Relaxed structures from a DFT study of an adlayer of CH on Al-terminated NiAl(100)

They can include metastable forms and reference structures, such as a clean host or a free molecule. Learned potentials proposed many of the starting structures, and made any amorphous part.

A slab (Al48C8H8Ni36), relaxed in rev-vdW-DF2 with the first 48 atoms held:
100
Lattice="10.3862 0 0 -3.9947 9.5872 0 0 0 25" pbc="T T F"
Al 1.997 0.4 6
Al 5.992 1.198 6
Al -0.399 1.997 6
Al 3.595 2.796 6
Al 7.59 3.595 6
Al 1.198 4.394 6
Al 5.193 5.193 6
Al -1.198 5.992 6
Al 2.796 6.791 6
Al 6.791 7.59 6
Al 0.399 8.389 6
Al 4.394 9.188 6
Ni 0 0 7.44
Ni 3.995 0.799 7.44
Ni 7.989 1.598 7.44
Ni 1.598 2.397 7.44
Ni 5.593 3.196 7.44
Ni -0.799 3.995 7.44
Ni 3.196 4.794 7.44
Ni 7.19 5.593 7.44
Ni 0.799 6.392 7.44
Ni 4.794 7.19 7.44
Ni -1.598 7.989 7.44
Ni 2.397 8.788 7.44
Al 1.997 0.4 8.881
Al 5.992 1.198 8.881
Al -0.399 1.997 8.881
Al 3.595 2.796 8.881
Al 7.59 3.595 8.881
Al 1.198 4.394 8.881
Al 5.193 5.193 8.881
Al -1.198 5.992 8.881
Al 2.796 6.791 8.881
Al 6.791 7.59 8.881
Al 0.399 8.389 8.881
Al 4.394 9.188 8.881
Ni 0 0 10.321
Ni 3.995 0.799 10.321
Ni 7.989 1.598 10.321
Ni 1.598 2.397 10.321
Ni 5.593 3.196 10.321
Ni -0.799 3.995 10.321
Ni 3.196 4.794 10.321
Ni 7.19 5.593 10.321
Ni 0.799 6.392 10.321
Ni 4.794 7.19 10.321
Ni -1.598 7.989 10.321
Ni 2.397 8.788 10.321
Al 3.581 2.745 11.723
Al 1.157 4.362 11.723
Al 5.223 5.219 11.724
Al 2.808 6.829 11.724
Al 1.998 0.396 11.759
Al 5.992 1.212 11.751
Al -0.403 1.997 11.759
Al 7.568 3.593 11.759
Al -1.186 5.998 11.751
Al 6.787 7.616 11.776
Al 0.406 8.368 11.759
Al 4.42 9.194 11.776
Ni 3.182 4.773 12.912
Ni 5.498 3.251 13.109
Ni 0.886 6.326 13.11
Ni 0.058 0.088 13.235
Ni 4.028 0.733 13.173
Ni 7.989 1.58 13.185
Ni 1.611 2.416 13.176
Ni -0.873 4 13.172
Ni 7.239 5.623 13.172
Ni 4.777 7.165 13.158
Ni -1.614 7.983 13.186
Ni 2.406 8.844 13.172
Al 2.082 0.338 14.673
Al 5.87 1.263 14.682
Al -0.49 2.052 14.674
Al 3.555 2.946 14.727
Al 7.431 3.678 14.678
Al 1.352 4.414 14.727
Al 5.045 5.181 14.719
Al -1.092 5.904 14.682
Al 2.842 6.649 14.719
Al 6.812 7.535 14.735
Al 0.536 8.274 14.677
Al 4.336 9.185 14.734
C 7.673 1.813 15.296
C -1.278 7.78 15.296
C 3.891 1.097 15.351
C -0.484 4.013 15.351
C 6.888 5.543 15.368
C 2.468 8.49 15.368
C 6.302 9.453 15.376
C 3.201 4.801 15.672
H 8.046 1.549 16.305
H -1.663 8.026 16.305
H 0.088 0.134 16.439
H 4.032 0.657 16.357
H -0.944 3.975 16.358
H 7.317 5.627 16.386
H 2.378 8.919 16.385
H 3.208 4.812 16.782

A slab (Al48C8H8Ni36), relaxed in rev-vdW-DF2 with the first 48 atoms held:
100
Lattice="10.3862 0 0 -3.9947 9.5872 0 0 0 25" pbc="T T F"
Al 1.997 0.4 6
Al 5.992 1.198 6
Al -0.399 1.997 6
Al 3.595 2.796 6
Al 7.59 3.595 6
Al 1.198 4.394 6
Al 5.193 5.193 6
Al -1.198 5.992 6
Al 2.796 6.791 6
Al 6.791 7.59 6
Al 0.399 8.389 6
Al 4.394 9.188 6
Ni 0 0 7.44
Ni 3.995 0.799 7.44
Ni 7.989 1.598 7.44
Ni 1.598 2.397 7.44
Ni 5.593 3.196 7.44
Ni -0.799 3.995 7.44
Ni 3.196 4.794 7.44
Ni 7.19 5.593 7.44
Ni 0.799 6.392 7.44
Ni 4.794 7.19 7.44
Ni -1.598 7.989 7.44
Ni 2.397 8.788 7.44
Al 1.997 0.4 8.881
Al 5.992 1.198 8.881
Al -0.399 1.997 8.881
Al 3.595 2.796 8.881
Al 7.59 3.595 8.881
Al 1.198 4.394 8.881
Al 5.193 5.193 8.881
Al -1.198 5.992 8.881
Al 2.796 6.791 8.881
Al 6.791 7.59 8.881
Al 0.399 8.389 8.881
Al 4.394 9.188 8.881
Ni 0 0 10.321
Ni 3.995 0.799 10.321
Ni 7.989 1.598 10.321
Ni 1.598 2.397 10.321
Ni 5.593 3.196 10.321
Ni -0.799 3.995 10.321
Ni 3.196 4.794 10.321
Ni 7.19 5.593 10.321
Ni 0.799 6.392 10.321
Ni 4.794 7.19 10.321
Ni -1.598 7.989 10.321
Ni 2.397 8.788 10.321
Al -0.367 1.998 11.74
Al 7.601 3.631 11.739
Al 5.182 5.157 11.739
Al 2.764 6.79 11.741
Al 4.394 9.188 11.667
Al 1.991 0.392 11.779
Al 5.948 1.22 11.751
Al 3.603 2.811 11.809
Al 1.199 4.394 11.771
Al -1.208 5.977 11.808
Al 6.835 7.568 11.75
Al 0.406 8.398 11.778
Ni 7.991 1.595 12.953
Ni 4.793 7.193 12.951
Ni 2.495 8.847 13.112
Ni 6.294 9.527 13.112
Ni 3.954 0.826 13.223
Ni 1.597 2.41 13.198
Ni 5.707 3.195 13.226
Ni -0.792 3.927 13.208
Ni 3.192 4.86 13.208
Ni 7.075 5.593 13.227
Ni 0.796 6.381 13.195
Ni -1.557 7.963 13.22
Al 1.832 0.238 14.679
Al 6.204 1.218 14.747
Al -0.508 1.891 14.693
Al 7.676 3.51 14.695
Al 1.2 4.401 14.708
Al 5.107 5.279 14.696
Al 2.907 6.899 14.694
Al 6.58 7.568 14.747
Al 0.563 8.546 14.677
Al 4.396 9.188 14.726
Al 3.456 2.568 14.867
Al -1.065 6.215 14.862
C 1.371 2.035 15.319
C -0.879 4.308 15.285
C 3.276 4.476 15.286
C 1.027 6.748 15.315
C 4.392 0.841 15.432
C -1.993 7.943 15.431
C 8.058 1.48 15.604
C 4.726 7.308 15.605
H 1.532 2.453 16.331
H -0.786 3.841 16.283
H 3.191 4.944 16.284
H 0.858 6.339 16.33
H 3.974 0.673 16.444
H -1.576 8.109 16.444
H 8.091 1.559 16.712
H 4.694 7.229 16.713

A slab (Al48C8H8Ni36), relaxed in rev-vdW-DF2 with the first 48 atoms held:
100
Lattice="10.3862 0 0 -3.9947 9.5872 0 0 0 25" pbc="T T F"
Al 1.997 0.4 6
Al 5.992 1.198 6
Al -0.399 1.997 6
Al 3.595 2.796 6
Al 7.59 3.595 6
Al 1.198 4.394 6
Al 5.193 5.193 6
Al -1.198 5.992 6
Al 2.796 6.791 6
Al 6.791 7.59 6
Al 0.399 8.389 6
Al 4.394 9.188 6
Ni 0 0 7.44
Ni 3.995 0.799 7.44
Ni 7.989 1.598 7.44
Ni 1.598 2.397 7.44
Ni 5.593 3.196 7.44
Ni -0.799 3.995 7.44
Ni 3.196 4.794 7.44
Ni 7.19 5.593 7.44
Ni 0.799 6.392 7.44
Ni 4.794 7.19 7.44
Ni -1.598 7.989 7.44
Ni 2.397 8.788 7.44
Al 1.997 0.4 8.881
Al 5.992 1.198 8.881
Al -0.399 1.997 8.881
Al 3.595 2.796 8.881
Al 7.59 3.595 8.881
Al 1.198 4.394 8.881
Al 5.193 5.193 8.881
Al -1.198 5.992 8.881
Al 2.796 6.791 8.881
Al 6.791 7.59 8.881
Al 0.399 8.389 8.881
Al 4.394 9.188 8.881
Ni 0 0 10.321
Ni 3.995 0.799 10.321
Ni 7.989 1.598 10.321
Ni 1.598 2.397 10.321
Ni 5.593 3.196 10.321
Ni -0.799 3.995 10.321
Ni 3.196 4.794 10.321
Ni 7.19 5.593 10.321
Ni 0.799 6.392 10.321
Ni 4.794 7.19 10.321
Ni -1.598 7.989 10.321
Ni 2.397 8.788 10.321
Al 3.589 2.808 11.734
Al 1.211 4.393 11.735
Al 5.206 5.154 11.69
Al 2.755 6.788 11.69
Al 4.412 9.223 11.75
Al 1.985 0.415 11.798
Al 5.972 1.173 11.762
Al -0.38 1.992 11.798
Al 7.614 3.598 11.775
Al -1.214 5.964 11.762
Al 6.816 7.62 11.75
Al 0.393 8.413 11.775
Ni 4.775 7.162 12.933
Ni 3.27 4.905 13.085
Ni 7.084 5.608 13.106
Ni 2.452 8.695 13.106
Ni 3.91 0.898 13.222
Ni 7.948 1.626 13.167
Ni 1.654 2.481 13.241
Ni 5.609 3.154 13.154
Ni -0.674 3.955 13.222
Ni 0.754 6.391 13.155
Ni -1.556 7.963 13.167
Ni 6.377 9.565 13.262
Al 5.917 0.991 14.637
Al 3.635 2.936 14.593
Al 1.312 4.484 14.593
Al -1.36 5.843 14.638
Al 5.184 5.382 14.73
Al 2.974 6.856 14.73
Al 6.701 7.591 14.744
Al 4.431 9.105 14.745
Al 2.156 0.194 14.796
Al -0.65 2.065 14.796
Al 7.382 3.525 14.764
Al 0.414 8.17 14.764
C 0.295 0.442 15.306
C 7.721 1.293 15.304
C -1.776 7.624 15.305
C 4.122 0.476 15.364
C 5.394 3.54 15.374
C -1.147 3.988 15.364
C 1.192 6.34 15.373
C 4.827 7.24 15.655
H 7.921 1.681 16.322
H -1.493 7.955 16.324
H 6.378 9.564 16.266
H 4.028 0.938 16.366
H 5.534 3.068 16.365
H -0.685 4.077 16.367
H 0.703 6.289 16.364
H 4.843 7.265 16.766

A slab (Al48C9H9Ni36), relaxed in rev-vdW-DF2 with the first 48 atoms held:
102
Lattice="10.3862 0 0 -3.9947 9.5872 0 0 0 25" pbc="T T F"
Al 1.997 0.4 6
Al 5.992 1.198 6
Al -0.399 1.997 6
Al 3.595 2.796 6
Al 7.59 3.595 6
Al 1.198 4.394 6
Al 5.193 5.193 6
Al -1.198 5.992 6
Al 2.796 6.791 6
Al 6.791 7.59 6
Al 0.399 8.389 6
Al 4.394 9.188 6
Ni 0 0 7.44
Ni 3.995 0.799 7.44
Ni 7.989 1.598 7.44
Ni 1.598 2.397 7.44
Ni 5.593 3.196 7.44
Ni -0.799 3.995 7.44
Ni 3.196 4.794 7.44
Ni 7.19 5.593 7.44
Ni 0.799 6.392 7.44
Ni 4.794 7.19 7.44
Ni -1.598 7.989 7.44
Ni 2.397 8.788 7.44
Al 1.997 0.4 8.881
Al 5.992 1.198 8.881
Al -0.399 1.997 8.881
Al 3.595 2.796 8.881
Al 7.59 3.595 8.881
Al 1.198 4.394 8.881
Al 5.193 5.193 8.881
Al -1.198 5.992 8.881
Al 2.796 6.791 8.881
Al 6.791 7.59 8.881
Al 0.399 8.389 8.881
Al 4.394 9.188 8.881
Ni 0 0 10.321
Ni 3.995 0.799 10.321
Ni 7.989 1.598 10.321
Ni 1.598 2.397 10.321
Ni 5.593 3.196 10.321
Ni -0.799 3.995 10.321
Ni 3.196 4.794 10.321
Ni 7.19 5.593 10.321
Ni 0.799 6.392 10.321
Ni 4.794 7.19 10.321
Ni -1.598 7.989 10.321
Ni 2.397 8.788 10.321
Al 5.175 5.161 11.728
Al 2.773 6.761 11.729
Al 6.842 7.606 11.685
Al 4.39 9.241 11.685
Al 1.993 0.386 11.756
Al 5.975 1.21 11.798
Al -0.41 1.988 11.756
Al 3.585 2.791 11.779
Al 7.583 3.615 11.773
Al 1.198 4.383 11.779
Al -1.182 5.98 11.798
Al 0.421 8.39 11.773
Ni 4.816 7.223 12.928
Ni 7.102 5.694 13.048
Ni 2.526 8.747 13.048
Ni 6.324 9.485 13.066
Ni 3.934 0.793 13.205
Ni 7.949 1.659 13.201
Ni 1.575 2.365 13.173
Ni 5.562 3.206 13.212
Ni -0.781 3.936 13.205
Ni 3.219 4.828 13.189
Ni 0.819 6.368 13.212
Ni -1.526 7.975 13.201
Al 1.846 0.226 14.652
Al -0.499 1.79 14.651
Al 7.697 3.999 14.665
Al 5.105 5.25 14.739
Al 2.883 6.732 14.738
Al 6.607 7.493 14.724
Al 0.732 8.642 14.665
Al 4.375 8.982 14.723
Al 3.498 2.659 14.776
Al 1.11 4.256 14.774
Al 6.191 1.551 14.945
Al -0.95 6.311 14.947
C 3.016 4.522 15.249
C 1.342 2.011 15.292
C 4.366 0.899 15.354
C 8.115 1.2 15.415
C 5.959 3.584 15.355
C -0.848 4.376 15.355
C 1.017 6.878 15.355
C -2.015 7.951 15.416
C 4.76 7.142 15.613
H 3.892 0.666 16.328
H 1.588 2.388 16.303
H -0.88 3.848 16.328
H 3.274 4.912 16.252
H 8.149 1.674 16.416
H 5.558 3.313 16.351
H 0.918 6.404 16.351
H -1.593 8.168 16.418
H 4.747 7.122 16.725

A slab (Al48C9H9Ni36), relaxed in rev-vdW-DF2 with the first 48 atoms held:
102
Lattice="10.3862 0 0 -3.9947 9.5872 0 0 0 25" pbc="T T F"
Al 1.997 0.4 6
Al 5.992 1.198 6
Al -0.399 1.997 6
Al 3.595 2.796 6
Al 7.59 3.595 6
Al 1.198 4.394 6
Al 5.193 5.193 6
Al -1.198 5.992 6
Al 2.796 6.791 6
Al 6.791 7.59 6
Al 0.399 8.389 6
Al 4.394 9.188 6
Ni 0 0 7.44
Ni 3.995 0.799 7.44
Ni 7.989 1.598 7.44
Ni 1.598 2.397 7.44
Ni 5.593 3.196 7.44
Ni -0.799 3.995 7.44
Ni 3.196 4.794 7.44
Ni 7.19 5.593 7.44
Ni 0.799 6.392 7.44
Ni 4.794 7.19 7.44
Ni -1.598 7.989 7.44
Ni 2.397 8.788 7.44
Al 1.997 0.4 8.881
Al 5.992 1.198 8.881
Al -0.399 1.997 8.881
Al 3.595 2.796 8.881
Al 7.59 3.595 8.881
Al 1.198 4.394 8.881
Al 5.193 5.193 8.881
Al -1.198 5.992 8.881
Al 2.796 6.791 8.881
Al 6.791 7.59 8.881
Al 0.399 8.389 8.881
Al 4.394 9.188 8.881
Ni 0 0 10.321
Ni 3.995 0.799 10.321
Ni 7.989 1.598 10.321
Ni 1.598 2.397 10.321
Ni 5.593 3.196 10.321
Ni -0.799 3.995 10.321
Ni 3.196 4.794 10.321
Ni 7.19 5.593 10.321
Ni 0.799 6.392 10.321
Ni 4.794 7.19 10.321
Ni -1.598 7.989 10.321
Ni 2.397 8.788 10.321
Al 1.995 0.399 11.708
Al 6.01 1.218 11.746
Al 2.765 6.778 11.743
Al 6.799 7.587 11.706
Al 0.404 8.372 11.732
Al 4.39 9.204 11.722
Al -0.397 1.99 11.752
Al 3.596 2.813 11.753
Al 7.592 3.617 11.774
Al 1.194 4.383 11.77
Al 5.197 5.18 11.753
Al -1.195 5.98 11.776
Ni 4.006 0.805 13.091
Ni 4.768 7.185 13.07
Ni -1.567 8.039 13.093
Ni 2.405 8.795 13.052
Ni 6.365 9.532 13.082
Ni 8.014 1.62 13.174
Ni 1.623 2.345 13.157
Ni 5.591 3.175 13.168
Ni -0.788 3.943 13.161
Ni 3.191 4.834 13.161
Ni 7.175 5.664 13.167
Ni 0.75 6.365 13.209
Al 2.111 0.276 14.587
Al 6.63 7.729 14.6
Al 3.656 2.723 14.712
Al 1.147 4.136 14.74
Al 5.105 5.267 14.705
Al 0.591 8.573 14.664
Al 4.213 9.034 14.669
Al 6.115 1.361 14.784
Al -0.554 1.91 14.774
Al 7.67 3.915 14.764
Al 2.703 6.681 14.758
Al -0.994 6.045 14.903
C 1.348 1.916 15.237
C 5.831 3.481 15.241
C 2.995 4.537 15.239
C 7.467 6.12 15.223
C -0.781 4.034 15.303
C 4.25 0.834 15.364
C 8.03 1.209 15.421
C 0.807 6.825 15.434
C 4.573 7.189 15.37
H 1.682 2.352 16.2
H 5.494 3.138 16.238
H 3.294 4.891 16.245
H 7.106 5.688 16.179
H 3.872 0.804 16.405
H 7.978 1.675 16.422
H -0.74 3.723 16.367
H 0.874 6.361 16.436
H 4.899 7.166 16.43

A slab (Al48C9H9Ni36), relaxed in rev-vdW-DF2 with the first 48 atoms held:
102
Lattice="10.3862 0 0 -3.9947 9.5872 0 0 0 25" pbc="T T F"
Al 1.997 0.4 6
Al 5.992 1.198 6
Al -0.399 1.997 6
Al 3.595 2.796 6
Al 7.59 3.595 6
Al 1.198 4.394 6
Al 5.193 5.193 6
Al -1.198 5.992 6
Al 2.796 6.791 6
Al 6.791 7.59 6
Al 0.399 8.389 6
Al 4.394 9.188 6
Ni 0 0 7.44
Ni 3.995 0.799 7.44
Ni 7.989 1.598 7.44
Ni 1.598 2.397 7.44
Ni 5.593 3.196 7.44
Ni -0.799 3.995 7.44
Ni 3.196 4.794 7.44
Ni 7.19 5.593 7.44
Ni 0.799 6.392 7.44
Ni 4.794 7.19 7.44
Ni -1.598 7.989 7.44
Ni 2.397 8.788 7.44
Al 1.997 0.4 8.881
Al 5.992 1.198 8.881
Al -0.399 1.997 8.881
Al 3.595 2.796 8.881
Al 7.59 3.595 8.881
Al 1.198 4.394 8.881
Al 5.193 5.193 8.881
Al -1.198 5.992 8.881
Al 2.796 6.791 8.881
Al 6.791 7.59 8.881
Al 0.399 8.389 8.881
Al 4.394 9.188 8.881
Ni 0 0 10.321
Ni 3.995 0.799 10.321
Ni 7.989 1.598 10.321
Ni 1.598 2.397 10.321
Ni 5.593 3.196 10.321
Ni -0.799 3.995 10.321
Ni 3.196 4.794 10.321
Ni 7.19 5.593 10.321
Ni 0.799 6.392 10.321
Ni 4.794 7.19 10.321
Ni -1.598 7.989 10.321
Ni 2.397 8.788 10.321
Al 1.975 0.39 11.759
Al 6.014 1.206 11.759
Al -0.397 1.975 11.758
Al 3.595 2.82 11.759
Al 7.568 3.589 11.759
Al 1.22 4.401 11.758
Al 5.196 5.17 11.759
Al -1.2 6.016 11.76
Al 2.775 6.784 11.758
Al 6.813 7.597 11.759
Al 0.4 8.364 11.76
Al 4.392 9.21 11.758
Ni 3.994 0.799 13.022
Ni -0.801 3.996 13.025
Ni 4.796 7.189 13.024
Ni 1.6 2.395 13.108
Ni 7.191 5.593 13.108
Ni 2.395 8.789 13.108
Ni 8.023 1.649 13.222
Ni 5.561 3.147 13.226
Ni 3.229 4.846 13.222
Ni 0.768 6.338 13.225
Ni -1.567 8.038 13.23
Ni 6.355 9.537 13.224
Al 2.111 0.384 14.766
Al 5.88 1.221 14.766
Al -0.462 2.086 14.765
Al 3.66 2.703 14.767
Al 7.708 3.57 14.769
Al 1.092 4.401 14.76
Al 5.124 5.293 14.77
Al -1.118 5.895 14.777
Al 2.903 6.77 14.764
Al 6.672 7.623 14.774
Al 0.334 8.487 14.77
Al 4.446 9.092 14.762
C 0.248 0.363 15.306
C 7.745 1.234 15.304
C 5.843 3.572 15.304
C 2.954 4.429 15.304
C 1.039 6.762 15.306
C -1.849 7.611 15.307
C 3.996 0.802 15.595
C -0.792 3.988 15.591
C 4.785 7.194 15.593
H 8.023 1.643 16.296
H 5.567 3.158 16.294
H 3.223 4.845 16.296
H 0.778 6.342 16.298
H -1.576 8.03 16.296
H 6.357 9.543 16.298
H 3.995 0.802 16.707
H -0.789 3.985 16.704
H 4.783 7.196 16.705

A slab (Al48C10H10Ni36), relaxed in rev-vdW-DF2 with the first 48 atoms held:
104
Lattice="10.3862 0 0 -3.9947 9.5872 0 0 0 25" pbc="T T F"
Al 1.997 0.4 6
Al 5.992 1.198 6
Al -0.399 1.997 6
Al 3.595 2.796 6
Al 7.59 3.595 6
Al 1.198 4.394 6
Al 5.193 5.193 6
Al -1.198 5.992 6
Al 2.796 6.791 6
Al 6.791 7.59 6
Al 0.399 8.389 6
Al 4.394 9.188 6
Ni 0 0 7.44
Ni 3.995 0.799 7.44
Ni 7.989 1.598 7.44
Ni 1.598 2.397 7.44
Ni 5.593 3.196 7.44
Ni -0.799 3.995 7.44
Ni 3.196 4.794 7.44
Ni 7.19 5.593 7.44
Ni 0.799 6.392 7.44
Ni 4.794 7.19 7.44
Ni -1.598 7.989 7.44
Ni 2.397 8.788 7.44
Al 1.997 0.4 8.881
Al 5.992 1.198 8.881
Al -0.399 1.997 8.881
Al 3.595 2.796 8.881
Al 7.59 3.595 8.881
Al 1.198 4.394 8.881
Al 5.193 5.193 8.881
Al -1.198 5.992 8.881
Al 2.796 6.791 8.881
Al 6.791 7.59 8.881
Al 0.399 8.389 8.881
Al 4.394 9.188 8.881
Ni 0 0 10.321
Ni 3.995 0.799 10.321
Ni 7.989 1.598 10.321
Ni 1.598 2.397 10.321
Ni 5.593 3.196 10.321
Ni -0.799 3.995 10.321
Ni 3.196 4.794 10.321
Ni 7.19 5.593 10.321
Ni 0.799 6.392 10.321
Ni 4.794 7.19 10.321
Ni -1.598 7.989 10.321
Ni 2.397 8.788 10.321
Al 1.986 0.421 11.732
Al 6.002 1.191 11.724
Al -0.389 2.001 11.742
Al 3.595 2.796 11.708
Al 7.579 3.591 11.742
Al 1.188 4.402 11.724
Al 5.205 5.172 11.732
Al -1.234 6.002 11.744
Al 4.43 9.178 11.744
Al 2.779 6.811 11.763
Al 6.791 7.59 11.751
Al 0.417 8.369 11.764
Ni 3.986 0.774 13.117
Ni 1.639 2.469 13.072
Ni 5.551 3.124 13.073
Ni 3.204 4.819 13.117
Ni 0.686 6.293 13.133
Ni 4.809 7.094 13.143
Ni -1.614 8.086 13.143
Ni 2.51 8.887 13.132
Ni 8.036 1.608 13.151
Ni -0.845 3.985 13.15
Ni 7.196 5.595 13.164
Ni 6.387 9.583 13.165
Al 2.03 0.476 14.676
Al -0.349 2.114 14.672
Al 3.593 2.795 14.68
Al 7.541 3.482 14.673
Al 5.158 5.114 14.675
Al 2.899 6.872 14.709
Al 6.79 7.585 14.701
Al 0.296 8.31 14.71
Al 5.842 1.191 14.776
Al 1.348 4.404 14.776
Al -1.239 5.837 14.818
Al 4.439 9.346 14.818
C 1.013 6.391 15.091
C 2.183 8.793 15.09
C 4.845 7.431 15.239
C -1.652 7.751 15.239
C 0.161 0.352 15.265
C 7.027 5.244 15.265
C 3.835 1.004 15.385
C 7.707 1.63 15.362
C -0.518 3.966 15.363
C 3.352 4.586 15.386
H 0.622 6.374 16.126
H 2.577 8.804 16.124
H 4.874 6.963 16.244
H -1.679 8.218 16.244
H 7.198 5.705 16.255
H 6.386 9.475 16.255
H 4.014 0.598 16.398
H 8.142 1.721 16.377
H -0.952 3.868 16.377
H 3.178 4.994 16.399

A slab (Al48C10H10Ni36), relaxed in rev-vdW-DF2 with the first 48 atoms held:
104
Lattice="10.3862 0 0 -3.9947 9.5872 0 0 0 25" pbc="T T F"
Al 1.997 0.4 6
Al 5.992 1.198 6
Al -0.399 1.997 6
Al 3.595 2.796 6
Al 7.59 3.595 6
Al 1.198 4.394 6
Al 5.193 5.193 6
Al -1.198 5.992 6
Al 2.796 6.791 6
Al 6.791 7.59 6
Al 0.399 8.389 6
Al 4.394 9.188 6
Ni 0 0 7.44
Ni 3.995 0.799 7.44
Ni 7.989 1.598 7.44
Ni 1.598 2.397 7.44
Ni 5.593 3.196 7.44
Ni -0.799 3.995 7.44
Ni 3.196 4.794 7.44
Ni 7.19 5.593 7.44
Ni 0.799 6.392 7.44
Ni 4.794 7.19 7.44
Ni -1.598 7.989 7.44
Ni 2.397 8.788 7.44
Al 1.997 0.4 8.881
Al 5.992 1.198 8.881
Al -0.399 1.997 8.881
Al 3.595 2.796 8.881
Al 7.59 3.595 8.881
Al 1.198 4.394 8.881
Al 5.193 5.193 8.881
Al -1.198 5.992 8.881
Al 2.796 6.791 8.881
Al 6.791 7.59 8.881
Al 0.399 8.389 8.881
Al 4.394 9.188 8.881
Ni 0 0 10.321
Ni 3.995 0.799 10.321
Ni 7.989 1.598 10.321
Ni 1.598 2.397 10.321
Ni 5.593 3.196 10.321
Ni -0.799 3.995 10.321
Ni 3.196 4.794 10.321
Ni 7.19 5.593 10.321
Ni 0.799 6.392 10.321
Ni 4.794 7.19 10.321
Ni -1.598 7.989 10.321
Ni 2.397 8.788 10.321
Al 3.618 2.776 11.746
Al 7.593 3.591 11.736
Al 1.19 4.387 11.735
Al 5.209 5.181 11.709
Al -1.199 6.003 11.741
Al 2.787 6.793 11.718
Al 6.767 7.599 11.736
Al 4.392 9.183 11.742
Al 2.002 0.416 11.761
Al 5.988 1.198 11.761
Al -0.39 2 11.752
Al 0.379 8.395 11.765
Ni -0.009 0.041 13.144
Ni 5.617 3.241 13.08
Ni -0.845 3.964 13.124
Ni 3.217 4.782 13.078
Ni 7.209 5.613 13.133
Ni 0.801 6.366 13.082
Ni 4.76 7.115 13.067
Ni -1.701 7.999 13.142
Ni 2.384 8.785 13.145
Ni 3.997 0.769 13.204
Ni 7.982 1.579 13.168
Ni 1.666 2.464 13.157
Al 4.432 9.152 14.638
Al -0.464 2.064 14.748
Al 3.589 2.789 14.742
Al 1.286 4.407 14.737
Al 5.151 5.106 14.696
Al -1.086 6.144 14.707
Al 2.929 6.734 14.735
Al 6.749 7.48 14.707
Al 1.894 0.324 14.751
Al 6.185 1.15 14.784
Al 7.635 3.799 14.77
Al 0.514 8.461 14.831
C 1.011 6.49 15.063
C 1.476 2.205 15.217
C -0.686 4.276 15.161
C -1.43 8.067 15.243
C 4.331 1.036 15.284
C 7.947 1.941 15.312
C 2.698 8.69 15.288
C 6.235 9.288 15.262
C 3.361 4.701 15.431
C 6.887 5.593 15.418
H 0.678 6.22 16.082
H 1.722 2.573 16.233
H -0.898 3.839 16.156
H -1.886 7.982 16.249
H 0.052 0.126 16.261
H 3.897 0.752 16.262
H 8.002 1.454 16.305
H 2.306 8.718 16.322
H 7.326 5.658 16.432
H 3.095 4.819 16.502

A slab (Al48C10H10Ni36), relaxed in rev-vdW-DF2 with the first 48 atoms held:
104
Lattice="10.3862 0 0 -3.9947 9.5872 0 0 0 25" pbc="T T F"
Al 1.997 0.4 6
Al 5.992 1.198 6
Al -0.399 1.997 6
Al 3.595 2.796 6
Al 7.59 3.595 6
Al 1.198 4.394 6
Al 5.193 5.193 6
Al -1.198 5.992 6
Al 2.796 6.791 6
Al 6.791 7.59 6
Al 0.399 8.389 6
Al 4.394 9.188 6
Ni 0 0 7.44
Ni 3.995 0.799 7.44
Ni 7.989 1.598 7.44
Ni 1.598 2.397 7.44
Ni 5.593 3.196 7.44
Ni -0.799 3.995 7.44
Ni 3.196 4.794 7.44
Ni 7.19 5.593 7.44
Ni 0.799 6.392 7.44
Ni 4.794 7.19 7.44
Ni -1.598 7.989 7.44
Ni 2.397 8.788 7.44
Al 1.997 0.4 8.881
Al 5.992 1.198 8.881
Al -0.399 1.997 8.881
Al 3.595 2.796 8.881
Al 7.59 3.595 8.881
Al 1.198 4.394 8.881
Al 5.193 5.193 8.881
Al -1.198 5.992 8.881
Al 2.796 6.791 8.881
Al 6.791 7.59 8.881
Al 0.399 8.389 8.881
Al 4.394 9.188 8.881
Ni 0 0 10.321
Ni 3.995 0.799 10.321
Ni 7.989 1.598 10.321
Ni 1.598 2.397 10.321
Ni 5.593 3.196 10.321
Ni -0.799 3.995 10.321
Ni 3.196 4.794 10.321
Ni 7.19 5.593 10.321
Ni 0.799 6.392 10.321
Ni 4.794 7.19 10.321
Ni -1.598 7.989 10.321
Ni 2.397 8.788 10.321
Al 1.988 0.446 11.708
Al 6.018 1.175 11.74
Al 3.564 2.812 11.74
Al -1.21 5.971 11.725
Al 6.776 7.571 11.725
Al 0.446 8.399 11.708
Al -0.42 1.996 11.79
Al 7.586 3.584 11.759
Al 1.176 4.431 11.768
Al 5.184 5.185 11.76
Al 2.803 6.771 11.791
Al 4.436 9.181 11.768
Ni 3.994 0.8 12.953
Ni -1.6 7.986 12.959
Ni 5.597 3.199 13.118
Ni 0.702 6.506 13.096
Ni -3.852 9.542 13.096
Ni 7.94 1.565 13.196
Ni 1.492 2.511 13.205
Ni -0.858 4.01 13.195
Ni 3.185 4.736 13.197
Ni 7.206 5.615 13.158
Ni 4.831 7.141 13.196
Ni 2.544 8.733 13.206
Al 5.843 0.965 14.71
Al 3.437 2.569 14.711
Al 7.474 3.445 14.748
Al 1.283 4.694 14.679
Al 5.099 5.023 14.749
Al -1.332 6.041 14.747
Al 6.888 7.484 14.748
Al 4.637 9.382 14.679
C 3.816 0.53 14.814
Al -0.327 2.329 14.896
Al 3.077 6.986 14.899
Al 1.89 0.167 14.964
Al 0.228 8.2 14.965
C 5.364 2.853 15.178
C 6.987 5.288 15.223
C -0.493 4.383 15.331
C 5.035 7.625 15.333
C 8.279 1.653 15.352
C 1.558 2.089 15.395
C 3.135 5.082 15.353
C 2.13 8.633 15.395
C -1.71 7.82 15.755
H 4.009 0.825 15.869
H 5.65 3.274 16.163
H 7.257 5.692 16.215
H 7.802 1.48 16.336
H -0.878 4.094 16.328
H 3.159 4.575 16.336
H 4.92 7.156 16.33
H 1.495 2.634 16.359
H 2.656 8.789 16.359
H -1.838 7.629 16.844
